| crystal | functional | remark | result | lab value |
|---|---|---|---|---|
| rhombohedral GaBO₃(10-14) deposited on orthorhombic GeS(100) | r2SCAN+rVV10 with HSE06 band edges | - | valence band discontinuity ΔEv (positive if higher in GaBO₃) -4.06 eV; conduction band discontinuity ΔEc (positive if higher in GaBO₃) 0.56 eV | - |
| orthorhombic Ta₃N₅(001) deposited on tetragonal ZnF₂(100) | r2SCAN+rVV10 with HSE06 band edges | - | valence band discontinuity ΔEv (positive if higher in Ta₃N₅) 4.01 eV; conduction band discontinuity ΔEc (positive if higher in Ta₃N₅) 0.10 eV | - |
| Cmcm BaPdS2(110) on F-43m CdSe(110) | r2SCAN+rVV10 with HSE06 band edges | - | valence band discontinuity ΔEv (positive if higher in BaPdS₂) 0.16 eV; conduction band discontinuity ΔEc (positive if higher in BaPdS₂) -0.02 eV | - |
| orthorhombic LaYO₃(001) deposited on zinc-blende AlSb(110) | r2SCAN+rVV10 with HSE06 band edges | - | valence band discontinuity ΔEv (positive if higher in LaYO₃) -2.90 eV; conduction band discontinuity ΔEc (positive if higher in LaYO₃) 1.90 eV | - |
| I-43d Sc4C3(100) on P-421m AgYTe2(001) | r2SCAN+rVV10 with HSE06 band edges | - | valence band discontinuity ΔEv (positive if higher in Sc₄C₃) 1.11 eV; conduction band discontinuity ΔEc (positive if higher in Sc₄C₃) 0.64 eV | - |
| F-43m SiC(111)B on F-43m GaN(111)A, fit 3 | HSE06 hybrid DFT | not checked against measurements | valence band discontinuity ΔEv (positive if higher in SiC) 0.12 eV; conduction band discontinuity ΔEc (positive if higher in SiC) -0.68 eV | the interface of SiC with GaN: valence band offset = 1.02 eV (in size, on 6H-SiC, type-II), conduction band offset = 0.62 eV (in size, on 6H-SiC, type-II) |
| orthorhombic perovskite NaMgF₃(101) deposited on cubic Lu₂O₃(100) | r2SCAN+rVV10 with HSE06 band edges | - | valence band discontinuity ΔEv (positive if higher in NaMgF₃) -3.88 eV; conduction band discontinuity ΔEc (positive if higher in NaMgF₃) 0.01 eV | - |
| tetragonal Ca₂ZnN₂(110) deposited on α-BiTaO₄(110) | r2SCAN+rVV10 with HSE06 band edges | - | valence band discontinuity ΔEv (positive if higher in Ca₂ZnN₂) 2.02 eV; conduction band discontinuity ΔEc (positive if higher in Ca₂ZnN₂) -0.59 eV | - |